First-principles data

Compound & Symmetry & System & Method & Result & experiment \\
\hline
MoU₂ & Fmmm & - & DFT-r2SCAN & shear modulus μ 56 GPa; Young's modulus of elasticity 152 GPa & - \\
VOBr & Pmmn & - & r2SCAN+U+rVV10 & largest local moment 1.52 μB; Js 0.00 T; ferromagnetic stabilization energy relative to the lowest competing magnetic order -9 meV per magnetic atom & - \\
RbCsH₂ & R3̄m & gap: HSE06, wavelength: 589, thickness: 500 & r2SCAN+rVV10 with independent particles and HSE06's gap, at 589 nm & index of refraction at λ = 589 nm (if hν is below the direct bandgap) 1.72; refractive-index anisotropy Δn at 589 nm (when below the direct energy gap) 0.002 & - \\
monoclinic GaTlS₂ & C2/c & - & DD-RSH-CAM with spin-orbit coupling & theoretical band-gap energy 2.43 eV & band gap = 2.45 eV (direct) \\